When Ba2NiSb2 (Ibam) is calculated with r2SCAN+rVV10, the E$_f$ is -0.87 eV/atom. We ran r2SCAN+U on CrPaGe2O8 (I-4m2) and found that its crystal density is 6.34 g/cm3. When CsYPuI6 (P312) is calculated with r2SCAN+U, the main component V$_{zz}$ of the EFG tensor at I is -13.5 ×10²¹ V/m², the electric field gradient asymmetry η at the iodine nucleus is 0.82, the abs(C$_Q$) for I is 224 MHz and the highest zero-field quadrupole resonance frequency of the I nuclei is 61.1 MHz. When tetragonal Sr$_4$ZnIn$_3$ (P4/mmm) is calculated with r2SCAN, the energy width ΔE of the hyperbolic window is 0.00 eV and the mean interband ε″ (800–2500 nm) is 21. When NaCrGe$_2$O$_6$ pyroxene is calculated with HSE06, the calculated smallest direct gap is 4.66 eV. When AgNpI6 (C2/m) is calculated with r2SCAN+rVV10, the average Bader volume of Ag is 20.1 Å³, the average Bader volume of Np is 21.0 Å³ and the average Bader volume of I is 45.7 Å³. When monoclinic Co$_3$AsO$_8$ (C2/m) is calculated with r2SCAN+U, the electron effective mass is 4.00 mₑ. We ran r2SCAN on tetragonal RuIr$_3$ (I4/mmm) and found that its occupation n_4d per Ru atom is 7.2, its band center ε_4d − E$_F$ of occupied Ru states is -3.29 eV, its occupation n_5d per Ir atom is 7.8 and its band center ε_5d − E$_F$ of occupied Ir states is -3.97 eV. When tetragonal ScHf$_2$Al$_2$ (P4/mbm) is calculated with r2SCAN, the unscreened Drude plasma frequency ħω_p is 3.89 eV, the lowest unscreened intraband plasma energy over electric-field directions is 2.57 eV, the lowest plasmon energy is 15.96 eV, the localized surface plasmon resonance quality factor −ε$_1$/ε$_2$ at 633 nm is 0.01, the total solar absorptance of an opaque surface is 46 % and the daylight transmission at 10 nm thickness is 37 %. We ran r2SCAN+rVV10 on triclinic C$_8$H$_{15}$ClFNO$_4$ (P-1) and found that its average Bader volume of C is 7.2 Å³, its average Bader volume of H is 5.5 Å³, its average Bader volume of O is 16.0 Å³, its average Bader volume of N is 13.1 Å³, its average Bader volume of Cl is 34.3 Å³ and its average Bader volume of F is 14.5 Å³. We ran r2SCAN+rVV10 on Tl3Ca2US6 (C2/m) and found that its occupation n_6s per Tl atom is 1.9, its barycentre of the filled part of the Tl 6s band referenced to the valence band edge E$_v$ is -4.03 eV, its occupation n_6p per Tl atom is 0.9, its occupation n_6d per U atom is 2.7, its occupation n_5f per U atom is 2.8 and its barycentre of the filled part of the U 5f band referenced to the valence band edge E$_v$ is -0.81 eV. When trigonal CsKTeO$_3$ (P-3m1) is calculated with r2SCAN, the electron effective mass in the ab plane is 1.2 mₑ and the m$_e$*[001] is 4.0 mₑ.